DFT results

Compound	Space group	Case	Functional	Remark	Result
Hg4Cd4Te7Se	P3m1	under biaxial strain of +2.4% in the (10-10) plane, other dimensions fixed	PW91	doubtful: the gap is so narrow that the bands may be crossed or inverted	calculated smallest direct gap 0.020 eV
SnSiO4	P21/c	at a pressure of 2.5 GPa	PBEsol	-	longest distance from Si to its first shell of neighbours 1.874 Å; change in volume -1.110 %
CoAl5	P2/m	+1% biaxial strain in the (001) plane	PBE	-	calculated band gap 0.00 eV
InBN2	P-4m2	-	PW91	-	hole mass (harmonic mean over directions) 0.273 m_e